Tersoff (force field) run on SiGe (R3), at 2.5 GPa finished: atomic volume = 19 Å3/atom